Calculated properties

## BaSc₂Si₃O₁₀ (space group P2₁/m), O-site F (FO), crystallographic site 4f, (x, y, z) = (0.15, 0.61, 0.49)
r2SCAN with HSE06 band edges results
remark: further charges may be stable
trap level Et − Ev (+/-): 5.07 eV
trap depth Ec − Et (+/-): 1.77 eV

## Ni₈N(111) surface (space group Fm-3m), a half-occupied layer of N termination above 4 Ni
r2SCAN results
perpendicular relaxation of the outermost nitrogen atoms away from the slab's central plane: -0.18 Å

## Cd₂SiAs₄ (space group Pnma), As monovacancy (VAs), 4c site (0.1, 0.25, 0.96)
r2SCAN with HSE06 band edges results
remark: further charges may be stable
trap level Et − Ev (+/0): 0.10 eV
trap depth Ec − Et (+/0): 0.68 eV
trap level Et − Ev (0/-): 0.25 eV
trap depth Ec − Et (0/-): 0.52 eV
trap level Et − Ev (-/2-): 0.49 eV
trap depth Ec − Et (-/2-): 0.28 eV

## ordered W₀.₅Mo₀.₅O₃ (space group Amm2), O interstitial (Oᵢ)
r2SCAN with HSE06 band edges results
trap level Et − Ev (4+/3+): 0.26 eV
trap depth Ec − Et (4+/3+): 2.46 eV
trap level Et − Ev (+/0): 1.32 eV
trap depth Ec − Et (+/0): 1.40 eV
trap level Et − Ev (0/2-): 2.01 eV
trap depth Ec − Et (0/2-): 0.72 eV